Relaxed structures from a DFT study of interstitial C near the interface of Al2O3 on 4H-SiC(0001)

They can include metastable forms and reference structures, such as a clean host or a free molecule. Learned potentials proposed many of the starting structures, and made any amorphous part.

A periodic cell (Al50C76H4O81Si75, charge -2), relaxed in r2SCAN:
286
Lattice="11.0974 0 0 -0.4268 11.0892 0 0.2194 0.2714 24.2736" pbc="T T T"
C 8.181 0.779 0.15
C 10.337 3.095 0.226
C 7.312 3.725 0.244
C 4.28 4.431 0.17
C 6.486 6.651 0.205
C 0.458 8.206 0.174
C 5.598 9.602 0.245
C 0.034 0.11 0.313
C 5.179 1.49 0.303
C 2.224 2.307 0.349
C 3.471 7.513 0.299
C 8.68 8.905 0.292
C 2.643 10.341 0.261
C 1.304 5.238 0.401
C 9.462 5.976 0.437
Si 6.491 0.246 0.805
Si 8.617 2.505 0.792
Si 5.596 3.242 0.831
Si 4.747 6.18 0.76
Si 6.895 8.392 0.812
Si 0.924 9.913 0.83
Si 3.477 0.957 0.873
Si 0.463 1.845 0.88
Si 7.729 5.44 0.891
Si 1.729 7.018 0.855
Si 9.002 10.676 0.895
Si 2.643 4.027 0.99
Si 9.929 7.699 0.975
Si 3.922 9.204 0.968
Si 10.71 4.739 1.059
C 6.461 0.291 2.742
C 8.601 2.516 2.738
C 5.594 3.258 2.749
C 4.738 6.215 2.715
C 6.904 8.423 2.742
C 3.463 1.041 2.779
C 0.487 1.806 2.788
C 2.613 4.017 2.845
C 7.727 5.467 2.791
C 1.754 6.973 2.776
C 9.887 7.703 2.844
C 3.903 9.184 2.839
C 0.89 9.925 2.763
C 9.003 10.657 2.794
C 10.715 4.742 2.895
Si 1.755 0.553 3.395
Si 9.865 1.297 3.398
Si 6.886 2.021 3.36
Si 3.901 2.764 3.407
Si 8.991 4.231 3.43
Si 6.012 4.985 3.382
Si 3.046 5.755 3.405
Si 8.162 7.198 3.408
Si 5.185 7.936 3.38
Si 2.178 8.701 3.406
Si 10.294 9.44 3.418
Si 7.301 10.154 3.391
Si 4.33 10.91 3.408
Si 0.906 3.508 3.458
Si 0.061 6.48 3.456
C 1.749 0.559 5.303
C 9.858 1.303 5.306
C 6.873 2.034 5.278
C 3.891 2.777 5.308
C 0.902 3.514 5.341
C 8.996 4.248 5.327
C 6.014 4.996 5.292
C 3.037 5.748 5.309
C 0.047 6.475 5.34
C 8.153 7.21 5.311
C 5.171 7.945 5.295
C 2.169 8.694 5.308
C 10.286 9.44 5.318
C 7.294 10.161 5.3
C 4.313 10.916 5.306
Si 6.445 0.313 5.912
Si 3.456 1.054 5.922
Si 0.469 1.785 5.934
Si 8.568 2.524 5.929
Si 5.6 3.271 5.914
Si 2.614 4.017 5.929
Si 10.71 4.746 5.945
Si 7.719 5.489 5.929
Si 4.746 6.23 5.927
Si 1.752 6.971 5.938
Si 9.858 7.714 5.934
Si 6.87 8.44 5.927
Si 3.881 9.186 5.912
Si 0.896 9.927 5.932
Si 8.999 10.666 5.925
C 6.43 0.315 7.8
C 3.449 1.067 7.81
C 0.463 1.789 7.821
C 8.558 2.529 7.824
C 5.601 3.284 7.81
C 2.607 4.022 7.817
C 10.703 4.747 7.833
C 7.724 5.501 7.824
C 4.743 6.235 7.825
C 1.74 6.965 7.823
C 9.852 7.721 7.821
C 6.859 8.449 7.826
C 3.862 9.191 7.811
C 0.892 9.926 7.825
C 8.991 10.672 7.821
Si 5.16 1.559 8.431
Si 2.172 2.3 8.442
Si 10.267 3.013 8.444
Si 4.316 4.508 8.445
Si 3.445 7.457 8.436
Si 5.566 9.684 8.431
Si 10.706 11.151 8.45
Si 8.122 0.802 8.45
Si 7.302 3.788 8.463
Si 1.318 5.24 8.456
Si 9.431 5.999 8.457
Si 6.45 6.724 8.473
Si 0.463 8.2 8.459
Si 8.566 8.947 8.452
Si 2.59 10.444 8.458
C 5.158 1.583 10.302
C 2.165 2.322 10.331
C 10.245 3.001 10.328
C 4.318 4.506 10.342
C 9.447 6.018 10.333
C 3.424 7.446 10.319
C 5.523 9.686 10.321
C 10.7 11.142 10.342
C 8.087 0.791 10.353
C 7.315 3.815 10.38
C 1.31 5.229 10.357
C 6.457 6.724 10.398
C 0.465 8.197 10.356
C 8.556 8.956 10.351
C 2.581 10.473 10.371
Si 0.462 1.793 10.912
Si 8.533 2.512 10.93
Si 5.618 3.288 10.937
Si 4.727 6.237 10.949
Si 6.821 8.493 10.94
Si 3.812 9.171 10.898
Si 8.975 10.682 10.942
Si 6.352 0.311 10.969
Si 3.46 1.143 11.003
Si 2.605 4.031 10.957
Si 10.685 4.735 10.951
Si 1.724 6.939 10.972
Si 9.852 7.734 10.984
Si 0.889 9.919 10.978
Si 7.793 5.54 11.062
H 0.489 1.752 12.388
H 4.694 6.244 12.441
O 10.602 4.666 12.534
O 3.679 9.11 12.543
O 6.12 0.248 12.595
O 3.533 1.416 12.603
O 8.415 2.429 12.59
O 5.651 3.24 12.601
O 2.768 4.095 12.623
O 1.795 6.899 12.628
O 9.779 7.886 12.643
O 0.882 9.731 12.624
O 9.021 10.724 12.583
O 8.055 5.643 12.7
C 6.828 8.314 12.854
Al 4.042 2.907 13.543
O 6.005 8.838 13.647
Al 4.694 10.218 13.572
Al 9.37 4.174 13.7
Al 8.309 7.26 13.739
Al 2.067 8.473 13.685
Al 10.183 9.444 13.736
Al 9.553 1.078 13.787
Al 6.892 2.428 13.84
Al 2.541 5.408 13.955
O 10.316 2.659 14.174
O 10.472 11.137 14.427
O 7.95 1.045 14.647
O 7.769 3.806 14.63
O 2.857 10 14.613
O 5.215 2.094 14.691
O 3.914 4.395 14.731
O 2.894 7.064 14.717
O 8.799 8.81 14.709
O 0.536 8.839 14.799
O 2.013 1.61 14.937
Al 1.124 10.965 14.867
O 1.244 4.544 14.964
O 9.751 5.403 14.993
Al 0.721 2.782 15.09
O 5.186 10.573 15.309
O 7.562 6.81 15.355
Al 7.796 5.127 15.82
Al 6.738 11.264 15.926
Al 0.123 5.537 15.956
Al 4.723 1.363 16.219
Al 3.843 9.642 16.187
Al 8.107 8.389 16.334
Al 4.415 4.378 16.424
Al 2.893 7.196 16.483
O 1.009 6.91 16.595
O 0.593 10.64 16.628
O 10.975 2.437 16.666
O 6.216 4.377 16.747
Al 0.398 8.634 16.655
O 4.57 8.052 16.82
O 2.333 8.886 16.925
O 6.349 1.394 16.959
O 7.439 10.059 16.971
O 3.42 11.154 17.055
O 4.037 2.771 17.153
O 3.26 5.562 17.237
O 9.715 8.442 17.195
O 8.825 5.092 17.307
Al 0.24 0.94 17.505
O 0.285 4.768 17.602
Al 6.82 2.936 17.713
Al 9.963 3.622 17.734
O 7.215 7.525 17.848
Al 1.908 10.473 17.919
O 8.5 2.597 17.958
O 1.815 1.117 18.362
Al 1.842 5.255 18.353
Al 8.533 6.456 18.413
Al 5.422 7.829 18.412
O 10.082 0.272 18.498
Al 3.229 2.142 18.607
O 0.611 9.012 18.633
Al 7.193 10.338 18.779
Al 9.967 8.916 19.012
O 5.591 9.609 18.985
O 2.304 3.641 19.115
O 10.424 2.889 19.314
Al 9.171 1.517 19.421
O 6.175 3.395 19.361
O 9.787 7.159 19.433
O 5.486 6.272 19.51
O 2.608 10.065 19.459
O 7.389 0.863 19.585
O 4.544 1.163 19.564
O 1.661 6.479 19.638
O 3.78 7.951 19.625
Al 1.995 8.353 19.728
O 8.357 9.393 19.695
O 8.173 5.389 19.792
Al 4.239 10.415 19.838
Al 0.85 3.167 20.047
Al 6.525 4.994 20.018
Al 5.941 2.001 20.465
Al 4.417 6.903 20.852
O 1.287 1.796 20.963
Al 9.386 6.222 20.955
O 9.658 1.02 21.149
O 10.46 9.621 21.116
O 0.641 4.46 21.163
O 4.378 2.67 21.54
Al 1.476 6.089 21.455
Al 8.588 9.206 21.494
Al 0.322 0.31 21.551
O 3.403 5.614 21.601
O 1.758 8.359 21.56
O 4.348 10.277 21.62
O 8.235 7.39 21.679
O 7.222 2.285 21.825
O 6.471 5.074 21.833
O 10.875 6.814 21.8
O 5.674 7.824 21.758
Al 2.822 1.599 21.862
O 7.216 10.287 22.012
O 1.792 11.025 21.984
O 9.231 4.653 22.067
Al 8.346 0.865 22.38
Al 6.838 6.765 22.528
Al 0.057 8.466 22.453
Al 7.669 3.893 22.565
Al 3.901 4.145 22.584
Al 5.642 9.49 22.559
Al 2.799 9.702 22.594
Al 10.877 4.286 22.733
O 11.032 0.551 23.209
O 2.59 2.836 23.151
O 1.26 5.33 23.241
O 3.711 8.236 23.182
O 9.361 9.095 23.165
H 5.39 1.752 23.481
H 9.73 6.302 23.624

A periodic cell (Al50C76H4O81Si75, charge +2), relaxed in r2SCAN:
286
Lattice="11.0974 0 0 -0.4268 11.0892 0 0.2194 0.2714 24.2736" pbc="T T T"
C 8.164 0.786 0.125
C 10.309 3.067 0.221
C 7.301 3.737 0.217
C 4.268 4.428 0.176
C 6.476 6.648 0.22
C 0.426 8.192 0.216
C 8.666 8.901 0.236
C 5.571 9.621 0.178
C 0.043 0.074 0.295
C 5.161 1.507 0.321
C 3.411 7.5 0.281
C 2.574 10.463 0.299
C 2.198 2.323 0.383
C 1.275 5.222 0.372
C 9.446 5.968 0.428
Si 6.472 0.255 0.806
Si 8.591 2.509 0.793
Si 5.596 3.26 0.844
Si 4.728 6.179 0.762
Si 6.88 8.393 0.783
Si 8.986 10.668 0.849
Si 0.443 1.827 0.882
Si 7.717 5.44 0.903
Si 1.691 6.999 0.874
Si 3.911 9.194 0.904
Si 0.86 9.885 0.891
Si 3.479 1.061 0.989
Si 2.624 4.044 1.001
Si 9.897 7.689 0.987
Si 10.69 4.727 1.052
C 6.46 0.287 2.732
C 8.59 2.512 2.733
C 4.73 6.217 2.71
C 6.898 8.43 2.715
C 3.465 1.05 2.834
C 0.481 1.792 2.781
C 5.594 3.261 2.756
C 7.723 5.463 2.795
C 1.742 6.956 2.783
C 9.87 7.698 2.845
C 3.884 9.193 2.782
C 0.905 9.914 2.784
C 9.012 10.655 2.756
C 2.61 4.017 2.851
C 10.708 4.731 2.887
Si 1.749 0.549 3.417
Si 9.859 1.292 3.392
Si 6.883 2.019 3.368
Si 3.906 2.781 3.436
Si 8.986 4.226 3.435
Si 6.011 4.987 3.391
Si 3.043 5.75 3.418
Si 8.15 7.195 3.408
Si 5.18 7.937 3.359
Si 2.181 8.681 3.412
Si 10.29 9.432 3.418
Si 7.307 10.152 3.378
Si 4.337 10.901 3.415
Si 0.903 3.502 3.459
Si 0.052 6.469 3.46
C 1.759 0.55 5.311
C 9.867 1.294 5.303
C 6.878 2.023 5.286
C 3.901 2.771 5.325
C 0.912 3.504 5.34
C 9.002 4.24 5.332
C 6.019 4.989 5.301
C 3.05 5.736 5.321
C 0.056 6.466 5.341
C 8.155 7.204 5.311
C 5.178 7.94 5.284
C 2.189 8.681 5.311
C 10.296 9.433 5.314
C 7.307 10.154 5.293
C 4.325 10.899 5.311
Si 6.458 0.299 5.919
Si 3.47 1.043 5.928
Si 0.481 1.778 5.933
Si 8.576 2.515 5.928
Si 5.61 3.263 5.926
Si 2.624 4.005 5.941
Si 10.72 4.736 5.942
Si 7.723 5.482 5.934
Si 4.757 6.224 5.937
Si 1.768 6.957 5.941
Si 9.866 7.704 5.925
Si 6.878 8.434 5.923
Si 3.9 9.172 5.923
Si 0.911 9.913 5.927
Si 9.01 10.659 5.92
C 6.451 0.297 7.822
C 3.472 1.046 7.822
C 0.489 1.776 7.823
C 8.574 2.517 7.827
C 5.616 3.269 7.826
C 2.63 4.002 7.835
C 10.727 4.734 7.831
C 7.736 5.491 7.84
C 1.772 6.947 7.83
C 9.871 7.706 7.815
C 6.881 8.437 7.838
C 3.898 9.172 7.832
C 0.918 9.905 7.82
C 9.011 10.661 7.824
C 4.767 6.225 7.852
Si 5.181 1.544 8.44
Si 10.29 2.998 8.428
Si 9.453 5.981 8.44
Si 0.489 8.174 8.434
Si 8.592 8.933 8.437
Si 2.621 10.416 8.448
Si 10.733 11.137 8.427
Si 8.144 0.793 8.452
Si 2.199 2.279 8.452
Si 7.315 3.772 8.464
Si 4.337 4.495 8.464
Si 1.344 5.222 8.456
Si 6.472 6.719 8.491
Si 3.472 7.446 8.463
Si 5.6 9.665 8.46
C 5.18 1.557 10.326
C 10.277 2.98 10.306
C 9.476 5.991 10.32
C 0.5 8.159 10.328
C 10.74 11.122 10.321
C 8.121 0.785 10.375
C 2.203 2.286 10.377
C 7.325 3.796 10.393
C 4.344 4.493 10.375
C 1.348 5.204 10.363
C 3.464 7.437 10.367
C 8.603 8.939 10.356
C 5.59 9.655 10.397
C 2.624 10.426 10.364
C 6.494 6.734 10.472
Si 0.479 1.771 10.905
Si 8.571 2.514 10.912
Si 10.724 4.707 10.921
Si 9.899 7.696 10.94
Si 0.921 9.879 10.908
Si 9.021 10.676 10.902
Si 6.393 0.304 11.007
Si 3.487 1.075 10.969
Si 5.627 3.268 10.969
Si 2.633 4.006 10.979
Si 7.825 5.51 11.032
Si 4.753 6.22 10.998
Si 1.759 6.912 10.972
Si 6.909 8.482 10.953
Si 3.864 9.151 10.967
H 0.455 1.721 12.386
O 10.633 4.612 12.502
H 4.706 6.213 12.493
O 6.135 0.266 12.635
O 8.486 2.491 12.593
O 5.619 3.191 12.645
O 1.816 6.87 12.64
O 9.857 7.831 12.622
O 3.724 9.216 12.623
O 0.871 9.663 12.559
O 9.099 10.7 12.562
O 3.615 1.154 12.657
O 2.765 4.023 12.665
O 8.111 5.575 12.681
O 7.133 8.575 12.776
Al 10.378 9.511 13.529
Al 4.127 10.811 13.451
Al 3.98 2.895 13.641
Al 9.354 4.103 13.609
Al 9.606 1.126 13.747
Al 1.982 8.463 13.703
Al 8.839 6.81 13.798
C 7.443 9.244 13.823
Al 6.89 2.406 13.854
Al 2.52 5.439 13.957
O 10.329 2.696 14.21
O 8.568 8.811 14.443
O 10.539 11.157 14.355
O 7.976 1.031 14.567
O 2.604 10.159 14.571
O 5.188 1.998 14.701
O 7.788 3.813 14.654
O 9.858 5.633 14.723
O 2.845 7.106 14.749
O 0.368 8.68 14.746
O 2.084 1.815 14.836
O 3.909 4.417 14.769
Al 1.131 11.214 14.933
O 1.214 4.625 15.011
O 5.014 10.433 15.047
Al 0.732 2.891 15.094
O 7.648 6.779 15.247
Al 6.752 10.692 15.169
Al 7.644 5.089 15.867
Al 0.047 5.586 15.998
Al 3.768 9.619 16.074
Al 4.876 1.358 16.322
Al 8.027 8.267 16.327
Al 4.382 4.383 16.465
Al 2.804 7.173 16.516
O 10.98 2.415 16.629
Al 0.339 8.646 16.598
O 0.562 10.749 16.605
O 0.941 6.927 16.665
O 7.263 9.89 16.692
O 6.215 4.397 16.812
O 4.494 8.01 16.841
O 2.261 8.91 16.811
O 6.442 1.376 17.038
O 3.455 11.135 16.993
O 4.055 2.766 17.148
O 9.003 5.129 17.115
O 9.642 8.442 17.053
O 3.224 5.544 17.287
Al 0.213 1.01 17.646
O 0.324 4.735 17.651
O 7.237 7.34 17.715
Al 6.836 2.89 17.811
Al 10.078 3.562 17.762
Al 1.899 10.469 17.844
O 8.546 2.76 18.198
Al 5.588 7.802 18.247
Al 8.68 6.446 18.326
O 1.856 1.098 18.393
Al 1.86 5.174 18.44
Al 7.066 10.424 18.516
O 9.555 11.222 18.462
Al 3.283 2.123 18.594
O 0.521 9.104 18.572
O 5.517 9.537 18.822
Al 9.835 9.149 18.962
O 10.722 2.498 19.164
O 2.374 3.563 19.211
O 2.682 9.964 19.311
Al 9.126 1.467 19.424
O 6.111 3.487 19.4
O 9.791 7.278 19.386
O 7.361 0.858 19.54
O 4.579 1.189 19.496
O 5.343 6.492 19.547
O 8.088 9.339 19.489
O 8.158 5.452 19.686
O 1.65 6.449 19.678
Al 4.282 10.474 19.67
Al 1.719 8.438 19.831
Al 6.474 5.145 19.956
Al 1.03 2.823 20.138
Al 5.89 2.062 20.491
O 3.302 8.119 20.639
O 10.121 9.752 20.841
Al 9.424 6.303 20.9
O 1.523 1.353 21.055
Al 4.385 6.91 21.102
O 9.622 1.195 21.201
O 0.643 4.181 21.17
Al 8.458 9.206 21.321
Al 1.491 5.815 21.428
O 4.473 10.318 21.43
Al 11.149 0.248 21.489
O 1.293 9.16 21.511
O 4.413 2.554 21.623
O 3.399 5.462 21.601
O 8.237 7.413 21.628
O 11.008 6.862 21.715
O 7.197 2.35 21.801
O 6.462 5.172 21.778
O 5.698 7.899 21.872
O 7.248 10.381 21.943
O 9.235 4.715 22.006
Al 2.982 1.435 22.145
Al 2.974 9.333 22.054
Al 8.258 0.954 22.384
Al 7.65 3.97 22.526
Al 5.733 9.623 22.484
Al 3.919 4.064 22.626
Al 6.878 6.81 22.563
Al -0.021 8.503 22.564
Al 10.822 4.203 22.733
O 0.358 0.321 23.143
O 3.471 8.023 23.124
O 9.351 9.123 23.076
O 2.741 10.956 23.05
O 2.584 2.82 23.179
O 1.204 5.263 23.213
H 5.358 1.771 23.501
H 9.713 6.283 23.613

A periodic cell (Al50C76H4O81Si75, charge +1, net moment 1 μB), relaxed in r2SCAN:
286
Lattice="11.0974 0 0 -0.4268 11.0892 0 0.2194 0.2714 24.2736" pbc="T T T"
C 8.162 0.788 0.127
C 10.311 3.071 0.215
C 7.302 3.74 0.209
C 4.266 4.43 0.174
C 6.474 6.648 0.222
C 0.424 8.194 0.212
C 5.572 9.621 0.181
C 0.042 0.078 0.297
C 5.16 1.507 0.316
C 3.416 7.504 0.273
C 8.663 8.901 0.26
C 2.572 10.465 0.288
C 2.195 2.327 0.386
C 1.279 5.226 0.376
C 9.447 5.969 0.423
Si 6.471 0.256 0.808
Si 8.593 2.513 0.79
Si 5.595 3.262 0.838
Si 4.728 6.181 0.762
Si 6.878 8.392 0.791
Si 0.441 1.83 0.885
Si 7.718 5.441 0.901
Si 1.693 7.004 0.868
Si 3.91 9.197 0.9
Si 0.859 9.886 0.887
Si 8.985 10.672 0.856
Si 3.478 1.063 0.983
Si 2.624 4.046 1.006
Si 10.692 4.73 1.049
Si 9.9 7.687 0.991
C 6.46 0.289 2.728
C 8.592 2.515 2.725
C 5.595 3.263 2.748
C 4.729 6.219 2.705
C 6.898 8.431 2.715
C 3.465 1.052 2.827
C 0.481 1.796 2.78
C 7.725 5.464 2.789
C 1.744 6.96 2.776
C 9.873 7.698 2.844
C 3.882 9.196 2.776
C 0.906 9.917 2.778
C 9.013 10.659 2.756
C 2.611 4.019 2.851
C 10.71 4.733 2.881
Si 1.749 0.551 3.416
Si 9.86 1.296 3.393
Si 6.885 2.022 3.363
Si 3.908 2.783 3.434
Si 8.989 4.228 3.432
Si 6.011 4.99 3.387
Si 3.043 5.753 3.416
Si 8.152 7.197 3.407
Si 5.179 7.941 3.358
Si 2.18 8.685 3.41
Si 10.291 9.434 3.418
Si 7.308 10.155 3.378
Si 4.336 10.904 3.412
Si 0.903 3.504 3.459
Si 0.055 6.47 3.458
C 1.76 0.552 5.306
C 9.868 1.297 5.296
C 6.88 2.026 5.276
C 3.903 2.774 5.318
C 0.912 3.505 5.335
C 9.005 4.241 5.322
C 6.02 4.993 5.291
C 3.048 5.739 5.312
C 0.059 6.467 5.336
C 8.157 7.206 5.303
C 5.177 7.945 5.275
C 2.187 8.684 5.304
C 10.297 9.435 5.308
C 7.308 10.157 5.284
C 4.325 10.903 5.303
Si 6.459 0.302 5.913
Si 3.47 1.046 5.926
Si 0.481 1.779 5.934
Si 8.579 2.517 5.925
Si 5.614 3.267 5.921
Si 2.623 4.008 5.936
Si 10.721 4.737 5.941
Si 7.728 5.484 5.926
Si 4.755 6.228 5.929
Si 1.768 6.962 5.941
Si 9.868 7.706 5.925
Si 6.879 8.436 5.921
Si 3.897 9.176 5.92
Si 0.91 9.917 5.929
Si 9.011 10.661 5.919
C 6.452 0.301 7.805
C 3.473 1.051 7.815
C 0.489 1.777 7.82
C 8.578 2.518 7.818
C 5.622 3.273 7.815
C 2.628 4.005 7.824
C 10.729 4.734 7.825
C 7.745 5.491 7.817
C 4.763 6.229 7.83
C 1.772 6.954 7.825
C 9.876 7.707 7.806
C 6.88 8.438 7.822
C 3.893 9.178 7.82
C 0.916 9.912 7.817
C 9.012 10.663 7.811
Si 8.145 0.791 8.445
Si 5.185 1.545 8.432
Si 2.199 2.281 8.45
Si 10.291 2.999 8.429
Si 4.338 4.499 8.444
Si 9.454 5.985 8.437
Si 0.49 8.183 8.442
Si 8.594 8.934 8.434
Si 10.729 11.137 8.438
Si 7.325 3.779 8.457
Si 1.345 5.229 8.45
Si 6.474 6.712 8.473
Si 3.474 7.454 8.458
Si 5.598 9.67 8.45
Si 2.616 10.422 8.452
C 5.186 1.562 10.313
C 10.278 2.981 10.306
C 4.342 4.493 10.343
C 9.483 5.996 10.312
C 0.507 8.174 10.334
C 8.612 8.938 10.328
C 10.73 11.126 10.328
C 8.121 0.78 10.355
C 2.201 2.292 10.37
C 7.343 3.802 10.38
C 1.35 5.215 10.353
C 6.492 6.7 10.405
C 3.47 7.45 10.363
C 5.579 9.668 10.362
C 2.613 10.442 10.363
Si 0.477 1.77 10.911
Si 8.568 2.503 10.904
Si 5.641 3.279 10.921
Si 10.724 4.713 10.915
Si 9.899 7.708 10.942
Si 0.91 9.894 10.949
Si 9.007 10.662 10.921
Si 6.401 0.298 10.997
Si 3.493 1.087 10.97
Si 2.634 4.014 10.953
Si 7.835 5.529 11.047
Si 4.765 6.219 10.965
Si 1.763 6.926 10.967
Si 6.899 8.455 10.951
Si 3.868 9.177 10.958
H 0.473 1.727 12.392
O 10.66 4.603 12.495
H 4.715 6.174 12.452
O 6.154 0.303 12.631
O 8.453 2.45 12.581
O 5.65 3.235 12.6
O 2.784 4.046 12.64
O 1.828 6.885 12.637
O 9.875 7.829 12.602
O 3.708 9.287 12.613
O 0.864 9.706 12.6
O 9.05 10.711 12.568
O 3.638 1.202 12.658
O 8.141 5.621 12.693
Al 4.183 10.866 13.48
Al 4.056 2.984 13.555
Al 9.377 4.164 13.625
Al 2.01 8.513 13.682
Al 10.185 9.464 13.656
Al 9.552 1.1 13.759
Al 6.915 2.405 13.784
Al 2.508 5.455 13.94
Al 8.859 6.928 13.893
O 5.616 7.99 13.996
O 10.302 2.69 14.198
O 10.431 11.145 14.427
O 7.943 1.051 14.62
O 7.796 3.795 14.639
O 8.845 8.669 14.607
O 2.705 10.168 14.616
O 5.174 2.074 14.664
O 3.925 4.457 14.738
O 9.909 5.648 14.724
O 2.836 7.114 14.748
O 0.485 8.846 14.793
O 1.999 1.658 14.931
C 6.248 8.322 14.873
Al 1.043 11.037 14.913
O 1.242 4.564 15.006
Al 0.706 2.813 15.098
O 5.063 10.642 15.22
O 7.649 6.663 15.271
Al 6.668 11.264 15.841
Al 7.647 5.034 15.875
Al 0.091 5.562 15.972
Al 3.753 9.685 16.127
Al 4.712 1.376 16.219
Al 8.027 8.405 16.195
Al 4.362 4.403 16.439
Al 2.792 7.206 16.508
O 0.934 6.941 16.637
Al 0.311 8.651 16.627
O 10.923 2.414 16.656
O 0.509 10.689 16.654
O 6.189 4.375 16.811
O 6.356 1.416 16.939
O 4.483 8.056 16.854
O 2.265 8.926 16.878
O 7.399 10.092 16.908
O 4.017 2.784 17.124
O 8.986 5.115 17.139
O 3.389 11.186 17.074
O 9.62 8.402 17.172
O 3.222 5.568 17.276
Al 0.173 0.97 17.593
O 0.332 4.739 17.634
O 7.235 7.447 17.675
Al 6.789 2.913 17.804
Al 10.033 3.6 17.766
Al 1.846 10.467 17.904
O 8.496 2.713 18.123
Al 5.599 7.819 18.237
Al 8.707 6.559 18.252
O 1.779 1.123 18.411
Al 1.86 5.179 18.432
Al 3.249 2.103 18.563
O 0.541 9.094 18.628
O 9.586 11.253 18.557
Al 7.128 10.355 18.698
O 5.53 9.535 18.873
Al 9.867 9.091 19.021
O 10.615 2.634 19.238
O 2.367 3.563 19.193
Al 9.119 1.509 19.431
O 6.113 3.492 19.404
O 9.838 7.255 19.417
O 2.657 10.029 19.38
O 7.354 0.859 19.545
O 4.577 1.213 19.488
O 5.353 6.491 19.525
O 8.156 5.518 19.632
O 8.143 9.284 19.616
O 1.676 6.455 19.684
Al 4.282 10.493 19.681
Al 1.757 8.425 19.842
Al 6.497 5.164 19.931
Al 1.006 2.836 20.111
Al 5.855 2.085 20.51
O 3.375 8.149 20.593
Al 9.422 6.278 20.885
O 10.173 9.725 20.925
O 1.494 1.371 21.051
Al 4.412 6.911 21.08
O 9.598 1.192 21.218
O 0.678 4.186 21.18
Al 1.494 5.821 21.433
Al 8.497 9.183 21.414
O 4.502 10.343 21.441
Al 11.128 0.273 21.496
O 1.342 9.076 21.527
O 4.389 2.565 21.626
O 3.41 5.482 21.601
O 11.005 6.836 21.733
O 8.273 7.385 21.68
O 7.176 2.346 21.807
O 6.477 5.171 21.759
O 5.726 7.895 21.86
O 9.24 4.684 21.979
Al 3.006 9.341 22.04
O 7.26 10.371 21.967
Al 2.949 1.445 22.143
Al 8.241 0.953 22.394
Al 7.652 3.965 22.518
Al -0.014 8.5 22.549
Al 5.742 9.612 22.491
Al 3.901 4.075 22.627
Al 6.886 6.797 22.569
Al 10.834 4.207 22.725
O 2.735 10.962 23.035
O 0.374 0.339 23.146
O 3.509 8.04 23.114
O 9.355 9.128 23.112
O 2.571 2.827 23.183
O 1.223 5.259 23.219
H 5.354 1.768 23.496
H 9.716 6.288 23.608
